crystal	symmetry	system	expt.	method	remark	result
KCaAsO4	R-3	-	-	HSE06	-	calculated Eg 5.81 eV
alpha-tin(II) fluoride	-	interstitial H atom	-	the study of a defect (r2SCAN+rVV10, against HSE06's band edges)	-	ΔHf of the defect at EF = E_VBM + Eg/2 in its most favorable growth limit 1.52 eV
Tl₂Sr₃O₆	Pbam	-	-	r²SCAN	-	atomic volume 16.0 Å^3/atom
B4 zinc(II) oxide	-	interstitial Li atom	-	a hydrogen-like model (on r2SCAN's band mass)	a hydrogen-like estimate	EC − ED 0.03 eV; deepest defect transition level, from the nearer of the VBM and CBM 0.03 eV
Cd₈Zn₃ReTe₁₂	P1	-	-	r2SCAN+rVV10	-	maximum local moment m_max 2.95 μ_B; net magnetization 0.00 T; lowest energy among non-FM spin configurations, referenced to FM -18.9 meV per magnetic atom
Ca₂HgZnTe₄	I4̄2m	-	-	r²SCAN	-	optical dielectric constant calculated with r2SCAN 6.40
cubic BZO	-	-	smallest direct gap = 5.3 eV (cubic perovskite, Γ-Γ), density = 6.23 g/cm³ (cubic perovskite, theoretical density)	r2SCAN0	-	calculated minimum direct energy gap 6.14 eV; crystallographic density Dx 6.27 g/cm3; E_compound − E_competing phases -54 meV per atom
Ni3Sn4	C2/m	-	-	PBEsol	-	net spin moment 0.00 μ_B/atom
YRuSi₂	P2₁/m	-	-	r²SCAN	-	average energy of a set of vacancies 2.20 eV
Ag₂SeCl₆	R3̄	-	-	r2SCAN+D4	-	atomic volume 23.6 Å^3/atom
HoSb	Fm-3m	-	-	HSE06	4f levels left out	calculated Eg 0.00 eV
Mg₃RhIn	Cmcm	-	-	r²SCAN	-	bulk modulus 70 GPa